Calculations on tetragonal SrEu4Ag5 (P4/mmm) with HSE06 hybrid DFT (remark: doubtful) yield a density of states within about 0.2 eV of the Fermi level of 0.554 states/eV per atom.